Simulation summary

ErSeI (space group #59) was studied in MS-B86bl (remark: not the ground state), where its net magnetic moment μ equals 1.00 μB per atom.
Within WC, Sr2Au3AlGa4 (space group P-4m2) is found to have an average DOS within approximately ±0.2 eV of the Fermi level of 0.427 states/eV per atom.